Computed values

- Ni2Mo (space group P6/mmm, No. 191): PET-OMAD-S (machine-learned potential) Voigt–Reuss–Hill shear modulus 82.90 GPa, Hill-averaged Young's modulus 223.3 GPa, C11 390.0 GPa, C12 218.3 GPa, C13 122.1 GPa, C33 482.5 GPa